Simulation summary

compound  system  theory  remark  solution energy of lutetium for host + bixbyite Lu₂O₃ → Lu-doped host + monoclinic HfO₂ [eV per Lu]  change in the vacuum level difference across the slab relative to the undoped slab (surface closer to the dopants minus surface farther away) [eV]
a free-standing (-111) film of 6 cation layers cut from monoclinic (P21/c) Hf0.5Zr0.5O2  Hf and Zr in alternate planes, bare, doped with 2 Lu for Hf and 1 O vacancy per 44 Å² cell, dopants in the outermost cation layer  r2SCAN+rVV10  not checked against measurements  -0.148  -0.87